Ti5Nb3CN7 [Cm, #8], Bi_Ti center (site 3 of 4), 1 in 10
functional: r2SCAN+SOC
density of states within about 0.4 eV of the Fermi level: 0.376 states/eV per atom

Nb3Au [Pm-3n], Bi substituting for Nb, 1 in 24
functional: r2SCAN+D3(BJ)-ATM
density of states within about 0.4 eV of the Fermi level: 1.015 states/eV per atom

V11Fe [C2/m, #12], v_V× center (site 1 of 5), 24-atom cell
functional: HSE06 hybrid DFT
density of states within about 0.4 eV of the Fermi level: 0.952 states/eV per atom

Sc5Ni2Sn [Fmmm, #69]
functional: r2SCAN meta-GGA
density of states within about 0.4 eV of the Fermi level: 1.081 states/eV per atom

Pd8AuIn2 [Immm, #71]
functional: DFT (PBEsol)
density of states within about 0.4 eV of the Fermi level: 0.669 states/eV per atom

MgSc2Co [P4/mmm, #123], Hf_Sc center, 1 in 16
functional: HISS
remark: doubtful: the average over energy may be far from the value at the Fermi level itself, and can even change the other way
density of states within about 0.4 eV of the Fermi level: 0.271 states/eV per atom
spin polarisation near the Fermi level: 66.22 %

Ta5Ga3 [I4/mcm, #140]
functional: HSE06 hybrid DFT
density of states within about 0.4 eV of the Fermi level: 0.450 states/eV per atom

Ba2FeWO6 [Fm-3m], Bi substituting for Fe, 1 in 4
functional: DFT (PBEsol)
density of states within about 0.4 eV of the Fermi level: 0.236 states/eV per atom
spin polarisation near the Fermi level: -97.31 %
net spin moment of the cell: 11 μB
largest spin moment on one atom: 3.500 μB

ordered Zr1.25Ti0.75N [Pmm2, #25], O_i× center, 36-atom cell
functional: DFT-LDA
density of states within about 0.4 eV of the Fermi level: 0.538 states/eV per atom

AgCu4In [F-43m, #216], Ag_Cu× center, 24-atom cell
functional: r2SCAN meta-GGA
density of states within about 0.4 eV of the Fermi level: 0.331 states/eV per atom

UIrGa5 [P4/mmm, #123], V_Ir× center, 28-atom cell
functional: r2SCAN meta-GGA
remark: doubtful: the cells may be in different spin or electronic states, so their differences needn't come from the stated change
density of states within about 0.4 eV of the Fermi level: 0.616 states/eV per atom
net spin moment of the cell: 4.851 μB

Ca3Cu2Ni2As4 [P-3m1, #164]
functional: HSE06 hybrid DFT
density of states within about 0.4 eV of the Fermi level: 0.285 states/eV per atom

ZrPtSe2Te2 [P-3m1, #164], V_Te× center, 24-atom cell
functional: HSE06+D3(BJ)
density of states within about 0.4 eV of the Fermi level: 0.274 states/eV per atom

Ti3Cr3CN5 [P3m1, #156], V_Cr× center (site 3 of 3), 48-atom cell
functional: v2-sregTM
remark: not the ground state
density of states within about 0.4 eV of the Fermi level: 0.482 states/eV per atom
spin polarisation near the Fermi level: 42.88 %
net spin moment of the cell: 27.39 μB
largest spin moment on one atom: 2.660 μB

SrAuCuGe2 [I-4m2], Si substituting for Ge, 1 in 10
functional: DFT (PBEsol)
density of states within about 0.4 eV of the Fermi level: 0.325 states/eV per atom

PtAuAgZn [P4mm, #99], Ni_Pt center, 1 in 8
functional: DFT (PBEsol)
density of states within about 0.4 eV of the Fermi level: 0.305 states/eV per atom

Ta4VMoC4 [P-1], Zr substituting for Ta (site 2 of 2), 1 in 12
functional: r2SCAN meta-GGA
density of states within about 0.4 eV of the Fermi level: 0.522 states/eV per atom

Ti5V8 [R-3m, #166], O_i× center, 52-atom cell
functional: HSE06 hybrid DFT
density of states within about 0.4 eV of the Fermi level: 0.987 states/eV per atom

TiAu4 [I4/m, #87], Hf_Au center, 4.17% Hf
functional: optB88-vdW
density of states within about 0.4 eV of the Fermi level: 0.690 states/eV per atom

orthorhombic Cu2GeSe3, N_Se center (next to 2 Cu and 2 Ge), 1 in 15
functional: PBEsol+D3(BJ)
density of states within about 0.4 eV of the Fermi level: 0.288 states/eV per atom

IrRh6Co7 [P3m1, #156]
functional: HSE06 hybrid DFT
remark: doubtful: the cell isn't fully relaxed
density of states within about 0.4 eV of the Fermi level: 0.544 states/eV per atom
spin polarisation near the Fermi level: -22.33 %
largest spin moment on one atom: 2.392 μB

Y6In2NO [Fm-3m, #225]
functional: HISS
density of states within about 0.4 eV of the Fermi level: 0.419 states/eV per atom
shear modulus (Hill average): 67.07 GPa
Young's modulus (Hill average): 162.0 GPa
elastic constant C11: 178.0 GPa
elastic constant C12: 49.37 GPa
elastic constant C44: 68.97 GPa

Ca2Sc2Sb2P [I4/mmm, #139]
functional: DFT (PBEsol)
density of states within about 0.4 eV of the Fermi level: 0.667 states/eV per atom

RhPtAg [P4/nmm]
functional: rev-vdW-DF2
density of states within about 0.4 eV of the Fermi level: 0.975 states/eV per atom